DFT results

cubic SrCaZnIn (space group F-43m) / DFT-r2SCAN / absorption cross section per unit volume of a small sphere in water from 400 to 700 nm: 26 μm²/μm³ / absorption cross section per unit volume of a small sphere in water from 700 to 1350 nm: 8.0 μm²/μm³
tetragonal Pt15Zn4Sb (space group P4/mmm) / DFT-r2SCAN / 5d orbital population per Pt atom (occupied states): 9.0 / platinum 5d band centre (filled states only, Fermi level at zero): -3.37 eV / 3d orbital population per Zn atom (occupied states): 10 / zinc 3d band centre (filled states only, Fermi level at zero): -7.09 eV / 5s orbital population per Sb atom (occupied states): 1.7 / antimony 5s band centre (filled states only, Fermi level at zero): -10.02 eV
triclinic Ti4VO8 (space group P1) / r2SCAN+U / Weiss constant θ: -63 K
cubic CaAg (space group Pm-3m) / DFT-r2SCAN / ε_2 at 3 eV excluding the intraband (Drude) term: 3.8 / ε_2 at 5 eV excluding the intraband (Drude) term: 2.5
Nd5Ge3C (space group P63/mcm) / DFT-r2SCAN / resistivity × MFP, worst axis: 89.5 ×10⁻¹⁶ Ω m²
triclinic RbFeNpN3 (space group P-1) / DFT-r2SCAN / magnitude of the Fe spin magnetic moment with spin-orbit coupling: 2.75 Bohr magnetons / magnitude of the Np spin magnetic moment with spin-orbit coupling: 1.47 Bohr magnetons
hexagonal Ba2Pd7In12 (space group P-6) / DFT-r2SCAN / resistivity × MFP, worst axis: 45.8 ×10⁻¹⁶ Ω m²
Ti6CrRh5 (space group Cmmm) / DFT-r2SCAN / real part of the dielectric function at 633 nm: 0.45 / imaginary relative permittivity (2nk) at 633 nm: 30